Computed values

Calculations on rhombohedral Ga₃Li₂O₈Sb (R3̄m) with r²SCAN yield a cell volume per atom of 10.5 Å³/atom.

Calculations on Rh4Pt3Sn (C2/m) with r²SCAN yield a cell volume per atom of 15.0 Å³/atom.

With r²SCAN, we obtain for orthorhombic AgCO₃Rb (Ibca) a cell volume per atom of 15.7 Å³/atom.

With r2SCAN+U, we obtain for AgCu4F8 (C2/m) a cell volume per atom of 14.6 Å³/atom.